First-principles data

Crystal & Space group & Functional & Result \\
\hline
Mn$_{2}$YSrO$_{6}$ & P2$_{1}$/m, monoclinic & r²SCAN & largest atomic moment 2.99 μB; magnetisation 0.74 T; size of the spin polarisation at Fermi level 100 %; lead of parallel spins over the best other order 17.4 meV per magnetic atom \\
YbP$_{2}$O$_{4}$Cl & Imma, orthorhombic & r²SCAN & volume 23 Å³/atom \\